Ca2Mg2TaNbN6 in C2, 1 + 1 superlattice by DFT-HSE06 → Nb–neighbour distance averaged over the 5 closest atoms 2.062 Å, Ta–neighbour distance averaged over the 5 closest atoms 2.036 Å
Nb2W2C3 in #12 by DFT-r2SCAN → Nb–neighbour distance averaged over the 5 closest atoms 2.218 Å